Calculated properties

Task: estimate the hybrid DFT (HSE06) result for the (C_{O}–V_{O}) defect complex in monoclinic HfO2 (charge +1, spin 1/2, on the O site with 4 Hf at a mean 2.20 Å and the O site with 3 Hf at a mean 2.08 Å, about C1 symmetry, nucleus: O with 3 Hf at 2.05 to 2.12 Å, 4.4 Å from the atom with the most spin) (remark: this charge is never the stable one).
Answer: atomic p spin population ρp (PAW sphere) 0.014 electrons

Q: What does hybrid DFT (HSE06) give for a Ga_{Si} center in α-quartz SiO2 (charge +1, spin 1, about C1 symmetry, nucleus: O with 1 Si at 1.61 Å and 1 Ga at 1.74 Å, 2.86 Å from the atom with the most spin) (remark: HSE06, which gave the structure, may spread the hole too far)?
A: The atomic p spin population ρp (PAW sphere) is 0.082 electrons.